| formula | space group | method | result |
|---|---|---|---|
| YMn₇O₁₂ | Im3̄, no. 204 | r²SCAN+U | interband ε2 (0.5 eV) 19; interband ε2 (0.75 eV) 14; interband ε2 (1 eV) 11; interband ε2 (1.25 eV) 5.4; interband ε2 (1.5 eV) 3.4; interband ε2 (2 eV) 0.97 |
| Ra2LaPtO6 | Fm-3m | r²SCAN | interband ε2 (0.5 eV) 1.7; interband ε2 (0.75 eV) 0.37; interband ε2 (1 eV) 0.97; interband ε2 (1.25 eV) 1.3; interband ε2 (1.5 eV) 2.7; interband ε2 (2 eV) 0.72 |
| YZrGa<sub>4</sub> | Immm | r²SCAN | interband ε2 (3 eV) 18; interband ε2 (5 eV) 13 |
| Ag<sub>4</sub>Al<sub>7</sub> | C2/m | r²SCAN | interband ε2 (3 eV) 12; interband ε2 (5 eV) 2.5 |
| Ca2GaSi | P21/m | r²SCAN | interband ε2 (3 eV) 13; interband ε2 (5 eV) 6.6 |
| Hf<sub>2</sub>NiRu | P4/mmm | r²SCAN | interband ε2 (3 eV) 13; interband ε2 (5 eV) 15 |
| CaAu<sub>8</sub>In<sub>3</sub> | R3m | r²SCAN | interband ε2 (3 eV) 11; interband ε2 (5 eV) 5.1 |
| YPt<sub>3</sub>Sn | I4mm | r²SCAN | interband ε2 (3 eV) 12; interband ε2 (5 eV) 6.3 |